HSE06 gives a Mo interstitial defect in monoclinic hafnium oxide (charge +2, spin 1, about Ci symmetry, nucleus: Hf with 7 O at 2.05 to 2.30 Å and 1 Mo at 2.56 Å, 2.56 Å from the atom with the most spin, mean of 2 alike) (remark: hardly checked against measurements for such a metal; the ground state is unsure; the isotropic part lacks core polarization) an isotropic ¹⁷⁷Hf hyperfine coupling a of -3.18 MHz and an axial ¹⁷⁷Hf hyperfine coupling b (A∥ = a + 2b) of -0.16 MHz.